At the EV93 level, a sheet of Mg2VI6 (C2/m, monoclinic) (number of layers: 1) shows a magnetic moment per atom of 0.33 μB/atom.
According to vdW-DF-cx, Sc6IrCo5 (Cmmm, orthorhombic) has a magnetic moment per atom of 0.04 μB/atom.
At the HISS level, plutonium oxyfluoride (PuOF) (P4/nmm, tetragonal) shows a magnetic moment per atom of 1.67 μB/atom.
At the PBEsol level, the (110) face of CrTi2Te4 (C2/m, monoclinic) (7.2 Å slab) shows a magnetic moment per atom of 0.51 μB/atom.
At the PBEsol level, the (110) surface of Fe4Pt5 (I4/mmm) (17.0 Å film) shows a magnetic moment per atom of 1.48 μB/atom.
According to HSE06, the (110) surface of CrMnRuSb (F-43m) (6.5 Å film) has a magnetic moment per atom of 2.01 μB/atom.
At the HSE06 level, Pr2Pt2In (P4/mbm, tetragonal) shows a magnetic moment per atom of 0.83 μB/atom.
According to HISS, Rb2NaMnF6 (I4/mmm) has a magnetic moment per atom of 0.40 μB/atom.
According to PBEsol, the (10-11) face of W6Fe7 μ phase (4.0 Å slab) has a magnetic moment per atom of 0.97 μB/atom.
At the PBEsol level, the (111) surface of L12 MnPd3 (Pm-3m) (6.7 Å film) shows a magnetic moment per atom of 1.17 μB/atom.
According to PBEsol, the (110) face of Co4Pt5Ni (P4/mmm, tetragonal) (7.5 Å slab) has a magnetic moment per atom of 1.02 μB/atom.
At the LAK level, a sheet of CrClBr2 (C2/m, monoclinic) (number of layers: 1) shows a magnetic moment per atom of 0.75 μB/atom.
According to LDA, a (110) film of K2CuO2 (≈11-Å-thick layer with the outermost Cu substituted by Hg, indices in the ordered crystal's lattice basis) has a magnetic moment per atom of 0.10 μB/atom.
According to PBEsol, a (10-11) film of CoNi2Al2 (≈9-Å-thick layer with the outermost Al substituted by In, indices in the ordered crystal's lattice basis) has a magnetic moment per atom of 0.02 μB/atom.
According to PBEsol, a (100) film of TiNb2Ga2 (about 14 Å thick (on the ordered crystal's own axes), with Al for the outermost Ga) has a magnetic moment per atom of 0.14 μB/atom.
At the optB88-vdW level, BaSrTiMnSe6 (P3m1, trigonal) shows a magnetic moment per atom of 0.28 μB/atom.
At the r2SCAN level, a (100) film of ZrCoPt2 (~8 Å slab cut parallel to {110} of the tetragonal parent structure, with Ni occupying the outermost Co sites) shows a magnetic moment per atom of 0.20 μB/atom.
At the SOGGA level, the (11-20) face of GdCuGe (P63/mmc, hexagonal) (8.4 Å slab) shows a magnetic moment per atom of 2.35 μB/atom.
At the PBEsol level, MnNi5AlGa (Fmm2, orthorhombic) shows a magnetic moment per atom of 0.50 μB/atom.
According to PBEsol, the (10-11) surface of Ni3Cu2 (R-3m) (8.5 Å film) has a magnetic moment per atom of 0.35 μB/atom.
According to MGGAC, DyNi2Si2 (I4/mmm, tetragonal) has a magnetic moment per atom of 1.03 μB/atom.
According to LDA, the (110) face of FeNiCu2 (P4mm, tetragonal) (3.5 Å slab) has a magnetic moment per atom of 0.91 μB/atom.
According to HSE06, C14 Laves phase Mg2Eu has a magnetic moment per atom of 2.47 μB/atom.
According to PBEsol+SOC, a sheet of CuC4N2H4Cl2 (C2/m, monoclinic) (number of layers: 1) has a magnetic moment per atom of 0.08 μB/atom.